First-principles data

Calculations on UMnBa3S6 [No. 167] with r2SCAN+rVV10 yield a bulk modulus B of 56 GPa.
Calculations on Pd4La2GeP3 [No. 99] with r2SCAN yield a bulk modulus B of 127 GPa.
Calculations on Al4Ga2Ca3 [No. 12] with r2SCAN yield a bulk modulus B of 50 GPa.
With r2SCAN+rVV10, we obtain for Ni5AlSe2 [I4/mmm] a bulk modulus B of 59 GPa.
Calculations on Al2Cu3PdTi2 [No. 115] with r2SCAN yield a bulk modulus B of 155 GPa.
With r2SCAN, we obtain for NaAg4F5 [I4/m] a bulk modulus B of 66 GPa.
Calculations on Cu4Ba3Si2 [No. 12] with r2SCAN yield a bulk modulus B of 45 GPa.
With r2SCAN, we obtain for Cu6PtPd5 [No. 65] a bulk modulus B of 180 GPa.